Relaxed structures from a DFT study of SiMe3Cl adsorbed on diamond(111), with one H on each top C atom

They can include metastable forms and reference structures, such as a clean host or a free molecule. Learned potentials proposed many of the starting structures, and made any amorphous part.

A slab (C99ClH41Si), relaxed in r2SCAN+rVV10 with the first 48 atoms held:
142
Lattice="10.0616 0 0 -5.0308 8.7136 0 0 0 28" pbc="T T F"
H 1.258 0.726 5
H 3.773 0.726 5
H 6.288 0.726 5
H 8.804 0.726 5
H 0 2.905 5
H 2.515 2.905 5
H 5.031 2.905 5
H 7.546 2.905 5
H -1.258 5.083 5
H 1.258 5.083 5
H 3.773 5.083 5
H 6.288 5.083 5
H -2.515 7.261 5
H 0 7.261 5
H 2.515 7.261 5
H 5.031 7.261 5
C 1.258 0.726 6.101
C 3.773 0.726 6.101
C 6.288 0.726 6.101
C 8.804 0.726 6.101
C 0 2.905 6.101
C 2.515 2.905 6.101
C 5.031 2.905 6.101
C 7.546 2.905 6.101
C -1.258 5.083 6.101
C 1.258 5.083 6.101
C 3.773 5.083 6.101
C 6.288 5.083 6.101
C -2.515 7.261 6.101
C 0 7.261 6.101
C 2.515 7.261 6.101
C 5.031 7.261 6.101
C 0 0 6.615
C 2.515 0 6.615
C 5.031 0 6.615
C 7.546 0 6.615
C -1.258 2.178 6.615
C 1.258 2.178 6.615
C 3.773 2.178 6.615
C 6.288 2.178 6.615
C -2.515 4.357 6.615
C 0 4.357 6.615
C 2.515 4.357 6.615
C 5.031 4.357 6.615
C -3.773 6.535 6.615
C -1.258 6.535 6.615
C 1.258 6.535 6.615
C 3.773 6.535 6.615
C 0 0 8.155
C 2.515 0 8.156
C 5.031 0 8.155
C 7.546 0 8.155
C -1.258 2.178 8.155
C 1.258 2.178 8.155
C 3.773 2.178 8.155
C 6.288 2.178 8.155
C -2.515 4.357 8.155
C 0 4.357 8.155
C 2.515 4.357 8.155
C 5.031 4.357 8.155
C -3.773 6.535 8.155
C -1.258 6.535 8.156
C 1.258 6.535 8.156
C 3.773 6.535 8.155
C 0 1.452 8.668
C 2.515 1.452 8.668
C 5.031 1.452 8.668
C 7.546 1.452 8.668
C -1.258 3.631 8.668
C 1.258 3.631 8.667
C 3.773 3.631 8.668
C 6.289 3.631 8.667
C -2.515 5.809 8.668
C 0 5.809 8.668
C 2.515 5.809 8.668
C 5.031 5.809 8.668
C -3.773 7.987 8.668
C -1.258 7.987 8.668
C 1.258 7.987 8.668
C 3.773 7.987 8.668
C 0 1.452 10.216
C 2.515 1.452 10.215
C 5.031 1.452 10.215
C 7.546 1.452 10.216
C -1.258 3.631 10.216
C 1.257 3.63 10.214
C 3.773 3.631 10.216
C 6.289 3.631 10.214
C -2.516 5.809 10.215
C 0 5.809 10.215
C 2.516 5.809 10.216
C 5.032 5.809 10.215
C -3.773 7.987 10.215
C -1.258 7.987 10.217
C 1.258 7.987 10.215
C 3.774 7.987 10.214
C 1.258 0.726 10.703
C 3.773 0.726 10.703
C 6.288 0.726 10.702
C 8.804 0.726 10.702
C 0 2.904 10.702
C 2.515 2.904 10.701
C 5.032 2.905 10.701
C 7.546 2.905 10.702
C -1.258 5.083 10.703
C 1.257 5.083 10.701
C 3.774 5.083 10.702
C 6.289 5.082 10.703
C -2.516 7.261 10.704
C 0 7.261 10.703
C 2.516 7.262 10.701
C 5.031 7.261 10.703
H 1.257 0.725 11.807
H 3.773 0.727 11.808
H 6.288 0.726 11.807
H 8.804 0.724 11.807
H 0 2.905 11.807
H 2.51 2.903 11.805
H 5.038 2.904 11.805
H 7.544 2.906 11.807
H -1.259 5.083 11.807
H 1.254 5.079 11.806
H 3.779 5.086 11.807
H 6.287 5.082 11.805
H -2.518 7.26 11.808
H 0.001 7.261 11.808
H 2.518 7.267 11.805
H 5.03 7.26 11.806
H 3.808 3.287 13.699
H 2.306 5.971 13.711
Cl 5.564 6.03 14.539
C 3.894 3.331 14.786
C 2.392 6.013 14.799
H 4.812 2.813 15.071
H 2.429 7.063 15.093
H 3.048 2.784 15.211
H 1.485 5.572 15.222
Si 3.899 5.092 15.378
C 4.095 5.191 17.225
H 5.006 4.687 17.55
H 4.146 6.229 17.56
H 3.248 4.715 17.725

A slab (C99ClH41Si), relaxed in r2SCAN+rVV10 with the first 48 atoms held:
142
Lattice="10.0616 0 0 -5.0308 8.7136 0 0 0 28" pbc="T T F"
H 1.258 0.726 5
H 3.773 0.726 5
H 6.288 0.726 5
H 8.804 0.726 5
H 0 2.905 5
H 2.515 2.905 5
H 5.031 2.905 5
H 7.546 2.905 5
H -1.258 5.083 5
H 1.258 5.083 5
H 3.773 5.083 5
H 6.288 5.083 5
H -2.515 7.261 5
H 0 7.261 5
H 2.515 7.261 5
H 5.031 7.261 5
C 1.258 0.726 6.101
C 3.773 0.726 6.101
C 6.288 0.726 6.101
C 8.804 0.726 6.101
C 0 2.905 6.101
C 2.515 2.905 6.101
C 5.031 2.905 6.101
C 7.546 2.905 6.101
C -1.258 5.083 6.101
C 1.258 5.083 6.101
C 3.773 5.083 6.101
C 6.288 5.083 6.101
C -2.515 7.261 6.101
C 0 7.261 6.101
C 2.515 7.261 6.101
C 5.031 7.261 6.101
C 0 0 6.615
C 2.515 0 6.615
C 5.031 0 6.615
C 7.546 0 6.615
C -1.258 2.178 6.615
C 1.258 2.178 6.615
C 3.773 2.178 6.615
C 6.288 2.178 6.615
C -2.515 4.357 6.615
C 0 4.357 6.615
C 2.515 4.357 6.615
C 5.031 4.357 6.615
C -3.773 6.535 6.615
C -1.258 6.535 6.615
C 1.258 6.535 6.615
C 3.773 6.535 6.615
C 0 0 8.155
C 2.515 0 8.155
C 5.031 0 8.155
C 7.546 0 8.155
C -1.258 2.178 8.155
C 1.258 2.178 8.155
C 3.773 2.178 8.155
C 6.288 2.178 8.155
C -2.515 4.357 8.155
C 0 4.357 8.156
C 2.515 4.357 8.156
C 5.031 4.357 8.155
C -3.773 6.535 8.155
C -1.258 6.535 8.155
C 1.258 6.535 8.156
C 3.773 6.535 8.155
C 0 1.452 8.668
C 2.515 1.452 8.668
C 5.031 1.452 8.668
C 7.546 1.452 8.668
C -1.258 3.631 8.668
C 1.258 3.631 8.668
C 3.773 3.631 8.668
C 6.289 3.631 8.668
C -2.515 5.809 8.668
C 0 5.809 8.668
C 2.515 5.809 8.668
C 5.031 5.809 8.667
C -3.773 7.987 8.668
C -1.258 7.987 8.667
C 1.258 7.987 8.668
C 3.773 7.987 8.668
C 0 1.452 10.215
C 2.515 1.452 10.215
C 5.031 1.452 10.216
C 7.547 1.452 10.214
C -1.258 3.63 10.215
C 1.257 3.63 10.216
C 3.773 3.631 10.215
C 6.289 3.631 10.215
C -2.515 5.809 10.215
C 0 5.809 10.216
C 2.515 5.809 10.216
C 5.031 5.809 10.215
C -3.773 7.987 10.216
C -1.258 7.987 10.215
C 1.258 7.987 10.215
C 3.773 7.988 10.215
C 1.257 0.726 10.702
C 3.772 0.726 10.701
C 6.289 0.726 10.703
C 8.804 0.726 10.702
C 0 2.904 10.703
C 2.516 2.904 10.703
C 5.031 2.905 10.701
C 7.547 2.904 10.702
C -1.258 5.082 10.703
C 1.258 5.083 10.703
C 3.773 5.083 10.702
C 6.288 5.084 10.7
C -2.516 7.261 10.702
C 0 7.262 10.703
C 2.516 7.262 10.703
C 5.03 7.262 10.702
H 1.256 0.727 11.807
H 3.767 0.722 11.804
H 6.296 0.724 11.807
H 8.803 0.727 11.804
H -0.003 2.902 11.807
H 2.516 2.903 11.807
H 5.03 2.908 11.806
H 7.552 2.898 11.806
H -1.259 5.082 11.807
H 1.258 5.083 11.808
H 3.774 5.083 11.807
H 6.288 5.09 11.804
H -2.515 7.261 11.807
H 0 7.263 11.807
H 2.516 7.265 11.808
H 5.029 7.262 11.807
H 4.793 1.39 13.685
H 6.532 3.929 13.693
Cl 8.002 1.043 14.569
C 4.845 1.356 14.775
C 6.593 3.885 14.783
H 4.774 0.31 15.081
H 7.551 4.315 15.082
H 3.974 1.887 15.168
H 5.794 4.513 15.188
Si 6.419 2.134 15.381
C 6.573 2.023 17.231
H 6.521 0.987 17.568
H 7.521 2.442 17.572
H 5.764 2.577 17.714

A slab (C99ClH41Si), relaxed in r2SCAN+rVV10 with the first 48 atoms held:
142
Lattice="10.0616 0 0 -5.0308 8.7136 0 0 0 28" pbc="T T F"
H 1.258 0.726 5
H 3.773 0.726 5
H 6.288 0.726 5
H 8.804 0.726 5
H 0 2.905 5
H 2.515 2.905 5
H 5.031 2.905 5
H 7.546 2.905 5
H -1.258 5.083 5
H 1.258 5.083 5
H 3.773 5.083 5
H 6.288 5.083 5
H -2.515 7.261 5
H 0 7.261 5
H 2.515 7.261 5
H 5.031 7.261 5
C 1.258 0.726 6.101
C 3.773 0.726 6.101
C 6.288 0.726 6.101
C 8.804 0.726 6.101
C 0 2.905 6.101
C 2.515 2.905 6.101
C 5.031 2.905 6.101
C 7.546 2.905 6.101
C -1.258 5.083 6.101
C 1.258 5.083 6.101
C 3.773 5.083 6.101
C 6.288 5.083 6.101
C -2.515 7.261 6.101
C 0 7.261 6.101
C 2.515 7.261 6.101
C 5.031 7.261 6.101
C 0 0 6.615
C 2.515 0 6.615
C 5.031 0 6.615
C 7.546 0 6.615
C -1.258 2.178 6.615
C 1.258 2.178 6.615
C 3.773 2.178 6.615
C 6.288 2.178 6.615
C -2.515 4.357 6.615
C 0 4.357 6.615
C 2.515 4.357 6.615
C 5.031 4.357 6.615
C -3.773 6.535 6.615
C -1.258 6.535 6.615
C 1.258 6.535 6.615
C 3.773 6.535 6.615
C 0 0 8.155
C 2.515 0 8.155
C 5.031 0 8.155
C 7.546 0 8.155
C -1.258 2.178 8.155
C 1.258 2.178 8.155
C 3.773 2.178 8.155
C 6.288 2.178 8.155
C -2.516 4.357 8.156
C 0 4.357 8.155
C 2.515 4.357 8.155
C 5.031 4.357 8.156
C -3.773 6.535 8.156
C -1.258 6.535 8.155
C 1.258 6.535 8.155
C 3.773 6.535 8.155
C 0 1.452 8.668
C 2.515 1.452 8.668
C 5.031 1.452 8.668
C 7.546 1.452 8.668
C -1.258 3.631 8.668
C 1.258 3.631 8.668
C 3.773 3.631 8.668
C 6.288 3.631 8.668
C -2.516 5.809 8.668
C 0 5.809 8.667
C 2.515 5.809 8.667
C 5.031 5.809 8.668
C -3.773 7.987 8.668
C -1.258 7.987 8.668
C 1.257 7.987 8.668
C 3.773 7.987 8.667
C 0 1.452 10.215
C 2.515 1.452 10.214
C 5.03 1.452 10.215
C 7.546 1.452 10.215
C -1.258 3.631 10.215
C 1.258 3.631 10.215
C 3.773 3.63 10.215
C 6.288 3.631 10.216
C -2.516 5.809 10.216
C 0 5.81 10.214
C 2.516 5.809 10.214
C 5.031 5.809 10.216
C -3.773 7.988 10.216
C -1.258 7.988 10.215
C 1.257 7.988 10.216
C 3.773 7.987 10.214
C 1.258 0.726 10.703
C 3.773 0.726 10.703
C 6.288 0.726 10.703
C 8.803 0.726 10.7
C 0 2.905 10.701
C 2.516 2.904 10.702
C 5.03 2.904 10.703
C 7.546 2.904 10.702
C -1.258 5.083 10.702
C 1.257 5.084 10.7
C 3.773 5.083 10.703
C 6.288 5.083 10.703
C -2.515 7.262 10.703
C -0.001 7.262 10.702
C 2.515 7.261 10.702
C 5.031 7.262 10.703
H 1.263 0.725 11.807
H 3.772 0.727 11.805
H 6.287 0.727 11.807
H 8.799 0.721 11.804
H -0.001 2.907 11.806
H 2.52 2.898 11.806
H 5.028 2.903 11.808
H 7.547 2.904 11.807
H -1.257 5.083 11.807
H 1.257 5.091 11.803
H 3.771 5.082 11.807
H 6.288 5.083 11.808
H -2.515 7.265 11.808
H -0.001 7.262 11.807
H 2.516 7.261 11.807
H 5.031 7.263 11.807
H -0.426 1.522 13.691
H 1.435 3.977 13.669
Cl 2.761 1.048 14.587
C -0.379 1.499 14.781
C 1.473 3.951 14.76
H 9.566 0.462 15.101
H 2.44 4.353 15.071
H 0.689 4.612 15.139
H 8.834 2.072 15.165
Si 1.226 2.218 15.381
C 1.369 2.127 17.233
H 1.257 1.101 17.587
H 2.338 2.498 17.572
H 0.591 2.735 17.704

A slab (C99ClH41Si), relaxed in r2SCAN+rVV10 with the first 48 atoms held:
142
Lattice="10.0616 0 0 -5.0308 8.7136 0 0 0 28" pbc="T T F"
H 1.258 0.726 5
H 3.773 0.726 5
H 6.288 0.726 5
H 8.804 0.726 5
H 0 2.905 5
H 2.515 2.905 5
H 5.031 2.905 5
H 7.546 2.905 5
H -1.258 5.083 5
H 1.258 5.083 5
H 3.773 5.083 5
H 6.288 5.083 5
H -2.515 7.261 5
H 0 7.261 5
H 2.515 7.261 5
H 5.031 7.261 5
C 1.258 0.726 6.101
C 3.773 0.726 6.101
C 6.288 0.726 6.101
C 8.804 0.726 6.101
C 0 2.905 6.101
C 2.515 2.905 6.101
C 5.031 2.905 6.101
C 7.546 2.905 6.101
C -1.258 5.083 6.101
C 1.258 5.083 6.101
C 3.773 5.083 6.101
C 6.288 5.083 6.101
C -2.515 7.261 6.101
C 0 7.261 6.101
C 2.515 7.261 6.101
C 5.031 7.261 6.101
C 0 0 6.615
C 2.515 0 6.615
C 5.031 0 6.615
C 7.546 0 6.615
C -1.258 2.178 6.615
C 1.258 2.178 6.615
C 3.773 2.178 6.615
C 6.288 2.178 6.615
C -2.515 4.357 6.615
C 0 4.357 6.615
C 2.515 4.357 6.615
C 5.031 4.357 6.615
C -3.773 6.535 6.615
C -1.258 6.535 6.615
C 1.258 6.535 6.615
C 3.773 6.535 6.615
C 0 0 8.155
C 2.515 0 8.155
C 5.031 0 8.155
C 7.546 0 8.155
C -1.258 2.178 8.155
C 1.258 2.178 8.155
C 3.773 2.178 8.155
C 6.288 2.178 8.155
C -2.515 4.357 8.155
C 0 4.357 8.156
C 2.515 4.357 8.155
C 5.031 4.357 8.155
C -3.773 6.535 8.155
C -1.258 6.535 8.156
C 1.258 6.535 8.155
C 3.773 6.535 8.155
C 0 1.452 8.667
C 2.515 1.452 8.667
C 5.031 1.452 8.668
C 7.546 1.452 8.668
C -1.258 3.631 8.668
C 1.258 3.631 8.668
C 3.773 3.631 8.667
C 6.289 3.631 8.668
C -2.515 5.809 8.668
C 0 5.809 8.668
C 2.515 5.809 8.668
C 5.031 5.809 8.667
C -3.773 7.987 8.668
C -1.258 7.987 8.668
C 1.258 7.987 8.668
C 3.773 7.987 8.668
C -0.001 1.452 10.215
C 2.516 1.452 10.215
C 5.031 1.452 10.214
C 7.546 1.452 10.215
C -1.258 3.63 10.216
C 1.257 3.631 10.215
C 3.774 3.631 10.214
C 6.288 3.63 10.215
C -2.516 5.809 10.216
C 0 5.809 10.216
C 2.515 5.809 10.215
C 5.031 5.809 10.215
C -3.773 7.987 10.215
C -1.257 7.987 10.215
C 1.258 7.988 10.215
C 3.773 7.987 10.216
C 1.257 0.726 10.7
C 3.774 0.726 10.701
C 6.288 0.726 10.703
C 8.803 0.726 10.702
C 0 2.904 10.702
C 2.515 2.904 10.7
C 5.031 2.905 10.703
C 7.545 2.904 10.703
C -1.258 5.083 10.703
C 1.258 5.083 10.702
C 3.773 5.083 10.7
C 6.288 5.082 10.703
C -2.515 7.262 10.703
C 0 7.261 10.703
C 2.515 7.261 10.703
C 5.031 7.261 10.702
H 1.252 0.724 11.805
H 3.782 0.726 11.805
H 6.287 0.727 11.806
H 8.803 0.727 11.807
H 0 2.904 11.807
H 2.514 2.902 11.805
H 5.033 2.903 11.805
H 7.543 2.903 11.807
H -1.258 5.083 11.808
H 1.258 5.083 11.807
H 3.777 5.087 11.804
H 6.287 5.08 11.807
H -2.515 7.263 11.807
H 0 7.263 11.807
H 2.515 7.262 11.807
H 5.031 7.261 11.807
H 2.495 1.039 13.697
H 3.182 4.031 13.74
Cl 5.644 1.892 14.542
C 2.6 0.994 14.783
C 3.272 3.992 14.827
H -2.088 8.704 15.045
H 3.999 4.747 15.132
H 1.608 1.141 15.22
H 2.301 4.262 15.252
Si 3.78 2.295 15.388
C 3.995 2.218 17.234
H 4.343 1.233 17.548
H 4.722 2.958 17.576
H 3.046 2.419 17.737
